DFT results

- 3C-SiC (F-43m) with Ga on 3.7% of the C sites (1.8×10²¹ cm⁻³), periodic array of neutral dopants, at the undoped r2SCAN lattice, no spin-orbit coupling: LAK on r2SCAN geometries (remark: not checked against measurements; the valence band edge is ill-defined) theoretical mean energy of the lowest majority-spin impurity band in the gap (above the valence band edge) 0.43 eV, theoretical bottom of the lowest majority-spin impurity band in the gap (above the valence band edge) -0.05 eV, theoretical top of the lowest majority-spin impurity band in the gap (above the valence band edge) 1.46 eV, filling fraction of the lowest in-gap impurity band in the majority spin channel 100 %, share on Ga of the lowest majority-spin impurity band in the gap 32 %, share on Ga's neighbors of the lowest majority-spin impurity band in the gap 29 %
- 4H polytype of SiC (P6₃mc) with gallium substituted for 2.78% of its carbon atoms (1.3×10²¹ dopants per cm³), periodic array of neutral dopants, site beside 4 Si (hexagonal), at the undoped r2SCAN lattice, site symmetry 3m, no spin-orbit coupling: r2SCAN (remark: not checked against measurements; another form is close in energy, and other methods may prefer it; the valence band edge is ill-defined) theoretical mean energy of the lowest majority-spin impurity band in the gap (above the valence band edge) 0.39 eV, theoretical bottom of the lowest majority-spin impurity band in the gap (above the valence band edge) 0.11 eV, theoretical top of the lowest majority-spin impurity band in the gap (above the valence band edge) 0.55 eV, filling fraction of the lowest in-gap impurity band in the majority spin channel 100 %, share on Ga of the lowest majority-spin impurity band in the gap 31 %, share on Ga's neighbors of the lowest majority-spin impurity band in the gap 26 %
- 3C-SiC (F-43m) containing 1.8×10²¹ cm⁻³ of substitutional Al_C (3.7% of the C sublattice), periodic array of neutral dopants, at the undoped r2SCAN lattice, no spin-orbit coupling: r2SCAN (remark: not checked against measurements; the valence band edge is ill-defined) theoretical mean energy of the lowest majority-spin impurity band in the gap (above the valence band edge) 0.53 eV, theoretical bottom of the lowest majority-spin impurity band in the gap (above the valence band edge) 0.07 eV, theoretical top of the lowest majority-spin impurity band in the gap (above the valence band edge) 1.54 eV, filling fraction of the lowest in-gap impurity band in the majority spin channel 100 %, share on Al of the lowest majority-spin impurity band in the gap 21 %, share on Al's neighbors of the lowest majority-spin impurity band in the gap 35 %
- SnO2:Mo (P42/mnm, 2.08% of Sn sites, [Mo] = 5.7×10²⁰ cm⁻³), periodic array of neutral dopants, at the undoped r2SCAN lattice, no spin-orbit coupling: LAK on r2SCAN geometries (remark: not checked against measurements) theoretical mean energy of the lowest majority-spin impurity band in the gap (above the valence band edge) 1.25 eV, theoretical bottom of the lowest majority-spin impurity band in the gap (above the valence band edge) 1.25 eV, theoretical top of the lowest majority-spin impurity band in the gap (above the valence band edge) 1.26 eV, filling fraction of the lowest in-gap impurity band in the majority spin channel 100 %, share on Mo of the lowest majority-spin impurity band in the gap 76 %, share on Mo's neighbors of the lowest majority-spin impurity band in the gap 9 %
- gallium-doped 3C-SiC (F-43m) with [Ga_C] = 7.6×10²⁰ cm⁻³ (1.56% of that sublattice), periodic array of neutral dopants, at the undoped r2SCAN lattice, no spin-orbit coupling: r2SCAN (remark: not checked against measurements) theoretical mean energy of the lowest majority-spin impurity band in the gap (above the valence band edge) 0.69 eV, theoretical bottom of the lowest majority-spin impurity band in the gap (above the valence band edge) 0.51 eV, theoretical top of the lowest majority-spin impurity band in the gap (above the valence band edge) 1.14 eV, filling fraction of the lowest in-gap impurity band in the majority spin channel 100 %, share on Ga of the lowest majority-spin impurity band in the gap 30 %, share on Ga's neighbors of the lowest majority-spin impurity band in the gap 25 %
- β-Ga2O3 (C2/m) containing Mo_Ga defects at 9.5×10²⁰ cm⁻³ (2.5% of all Ga sites), periodic array of neutral dopants, site beside 6 O, at the undoped r2SCAN lattice, no spin-orbit coupling: r2SCAN (remark: not checked against measurements) theoretical mean energy of the lowest majority-spin impurity band in the gap (above the valence band edge) 2.30 eV, theoretical bottom of the lowest majority-spin impurity band in the gap (above the valence band edge) 2.28 eV, theoretical top of the lowest majority-spin impurity band in the gap (above the valence band edge) 2.30 eV, filling fraction of the lowest in-gap impurity band in the majority spin channel 100 %, share on Mo of the lowest majority-spin impurity band in the gap 82 %, share on Mo's neighbors of the lowest majority-spin impurity band in the gap 9 %
- 3C-SiC (F-43m) with Ga on 3.12% of the C sites (1.5×10²¹ cm⁻³), periodic array of neutral dopants, at the undoped r2SCAN lattice, no spin-orbit coupling: r2SCAN (remark: not checked against measurements; the valence band edge is ill-defined) theoretical mean energy of the lowest majority-spin impurity band in the gap (above the valence band edge) 0.55 eV, theoretical bottom of the lowest majority-spin impurity band in the gap (above the valence band edge) 0.36 eV, theoretical top of the lowest majority-spin impurity band in the gap (above the valence band edge) 1.04 eV, filling fraction of the lowest in-gap impurity band in the majority spin channel 100 %, share on Ga of the lowest majority-spin impurity band in the gap 31 %, share on Ga's neighbors of the lowest majority-spin impurity band in the gap 26 %
- Mo-doped β-Ga2O3 (C2/m, 8.33% of Ga sites substituted, 3.2×10²¹ cm⁻³), periodic array of neutral dopants, site beside 6 O, at the undoped r2SCAN lattice, no spin-orbit coupling: HSE06 on r2SCAN geometries (remark: not checked against measurements) theoretical mean energy of the lowest majority-spin impurity band in the gap (above the valence band edge) 2.39 eV, theoretical bottom of the lowest majority-spin impurity band in the gap (above the valence band edge) 2.23 eV, theoretical top of the lowest majority-spin impurity band in the gap (above the valence band edge) 2.50 eV, filling fraction of the lowest in-gap impurity band in the majority spin channel 100 %, share on Mo of the lowest majority-spin impurity band in the gap 81 %, share on Mo's neighbors of the lowest majority-spin impurity band in the gap 10 %
- 3C-SiC (F-43m) with In on 3.7% of the C sites (1.8×10²¹ cm⁻³), periodic array of neutral dopants, at the undoped r2SCAN lattice, no spin-orbit coupling: LAK on r2SCAN geometries (remark: not checked against measurements) theoretical mean energy of the lowest majority-spin impurity band in the gap (above the valence band edge) 1.27 eV, theoretical bottom of the lowest majority-spin impurity band in the gap (above the valence band edge) 0.84 eV, theoretical top of the lowest majority-spin impurity band in the gap (above the valence band edge) 2.31 eV, filling fraction of the lowest in-gap impurity band in the majority spin channel 100 %, share on In of the lowest majority-spin impurity band in the gap 34 %, share on In's neighbors of the lowest majority-spin impurity band in the gap 29 %